DFT results

a-InGaZnO (In:Ga:Zn = 1:2:1), O atom (bonded to 2 In and 1 Zn; 3.29 Å from the defect) at an O vacancy (charge 0; the missing O was bonded to 1 In and 2 Ga; nearest metals Ga at 1.6 Å, In at 1.9 Å, Ga at 2.4 Å, Zn at 2.8 Å and In at 3.6 Å) / r2SCAN (remark: such values missed their lab check; a learned potential made the glass) / ¹⁷O C_Q: 5.36 MHz / electric field gradient asymmetry parameter: 0.47